First-principles data

Compound  Functional  Adatom–Au bond length (shortest) at the most stable site [Å]  Δz from the clean surface's topmost atom, at the most stable binding site [Å]  Bader charge in the most favourable adsorption site [e]  Absolute value of the Hirshfeld-projected spin moment on the adatom, most stable site [μB]
a single Al adatom on Au(100)  r2SCAN+rVV10  2.47  1.17  1.67  0.00